Computed values

Crystal; Space group; System; Method; Remark; Pair interaction energy (negative = attractive) [eV]
Re18SeN5; P1, No. 1; short dopant–dopant distance; DFT-PBEsol; doubtful; -0.566
Sc9Al9S2N16; P3, No. 143; short dopant–dopant distance; DFT (LDA); doubtful: it includes the strain energy of another functional's geometry; -1.253
Hg9Zn9P2S16; Cm, No. 8; middle impurity pair; DFT (LDA); doubtful: it includes the strain energy of another functional's geometry; -0.219
Sr3In6PbAs5; P3, No. 143; well-separated dopants; DFT-r2SCAN; doubtful; -0.185